DFT results

Q: What does DFT (PBE) give for A15 V₃Ir (Pm3̄n, cubic)?
A: The crystal density is 10.48 g cm⁻³, the avg. NN distance r_NN is 2.461 Å, the unit-cell edge length a is 4.781 Å and the average distance from the Ir site to its 12 nearest neighbors is 2.673 Å.
When V3Ir (Pm-3n) is measured, a = 4.79 Å (A15).

Q: What does DFT (r2SCAN) give for HfV₃C₄ (C2/m, monoclinic)?
A: The crystal density is 8.018 g cm⁻³, the avg. NN distance r_NN is 2.068 Å, the unit-cell edge length a is 9.998 Å, the b lattice parameter is 3.022 Å, the cell length c is 5.280 Å and the ∠(a, c) of the conventional cell is 99.93 °.